First-principles data

| compound | system | functional | remark | binding energy E_b of the zinc 2p3/2 level with respect to the vacuum level of the surface without adsorbates (calibrated to one measured line) [eV] |
|---|---|---|---|---|
| hydroxylated wz-ZnO(0001) (5.6 μ-OH nm⁻²) | surface Zn atom (bonded to 3 O, and to Cl of the adsorbate; 1.3 Å below the adsorbate-free surface's top heavy atom) beside intact adsorbed MoO2Cl2, coverage 0.92 × 10¹⁴ cm⁻² | r²SCAN ΔSCF on r²SCAN+rVV10 geometries | its lab check passed, but had no case like this; the slab has an unscreened polarization field; partly dissociated, with a bond stretched by over 18%; the slab's own field lowers the top's lines by roughly 0.2 eV against the substrate's; its calibration, in a metal, may not carry over; a bond of the surface opens | 1024.44 |
| bare amorphous InGaZnO4 | surface Zn atom (bonded to 3 O, and to Cl of the adsorbate; 1.5 Å below the adsorbate-free surface's top heavy atom; one of 2 alike) beside reacted SiMe3Cl (split into C3H9Si (on O) and Cl (on Zn)), coverage 0.86 per nm² | r²SCAN ΔSCF on r²SCAN+rVV10 geometries | its lab check passed, but had no case like this; one small patch, and a learned potential made the glass; its calibration, in a metal, may not carry over; other products may be lower | 1027.47 |